Calculated properties

A15 Ta₃Au, niobium substitutional on tantalum (Nb_Ta), 1-in-24 replacement; r2SCAN meta-GGA; ΔE_sub: -0.1 eV
francium chromium selenide FrCrSe₂ (R3m), (112̄0) surface, film 7.7 angstroms in thickness; HSE06 hybrid DFT; largest on-site spin moment: 3.339 Bohr magnetons